[r2SCAN] Mg2TiPt3 (P4/mmm, tetragonal): magnetic polarization J = 0.082 T, DOS spin polarization at EF = 26 %
[r2SCAN] L12 ZrAl3 (Pm-3m): main component Vzz of the EFG tensor at Zr = 0.00 ×10²¹ V/m², main component Vzz of the EFG tensor at Al = 2.11 ×10²¹ V/m², electric field gradient asymmetry η at the aluminum nucleus = 0.00, Al quadrupolar coupling constant CQ (absolute value) = 7.49 MHz, highest zero-field quadrupole resonance frequency of the Al nuclei = 2.25 MHz
[r2SCAN] HfNb (P4/nmm): main component Vzz of the EFG tensor at Hf = -1.03 ×10²¹ V/m², electric field gradient asymmetry η at the hafnium nucleus = 0.00, Hf quadrupolar coupling constant CQ (absolute value) = 84.3 MHz, highest zero-field quadrupole resonance frequency of the Hf nuclei = 18.1 MHz, main component Vzz of the EFG tensor at Nb = 4.10 ×10²¹ V/m², electric field gradient asymmetry η at the niobium nucleus = 0.00
[r2SCAN+rVV10] Rb4US5 (I4/m, tetragonal): formation enthalpy = -1.46 eV/atom